Simulation summary

* CsRbH₄N₂ (Pm, No. 6), +3% equibiaxial strain in (001), other strain components zero: HSE06 calculated Eg 3.2 eV
* ThNBr (P4/nmm), -0.5% biaxial strain in the (001) plane: PBEsol (remark: doubtful: it relaxed to a cell whose proportions differ from the given one's by over 8%) calculated Eg 2.3 eV
* MoAs2 (P63/mmc), on the lattice of CrAs2: HSE12s calculated Eg 0.0 eV; vs expt.: unstrained MoAs2 (C2/m): band gap = 0 eV (a metal, no gap)
* Pd₃AgAuSn (Pm, No. 6): r2SCAN calculated Eg 0.0 eV